Compound; Case; Functional; tin–fluorine bond length [angstrom]; Shortest Sn–OH bond length [angstrom]; Longest Sn–OH bond [angstrom]; d(Sn–OH2) [angstrom]
[SnF(OH)4(H2O)]⁻(aq); octahedral, singlet; B3LYP-D4/C-PCM with no outer waters; 2.044; 2.036; 2.050; 2.371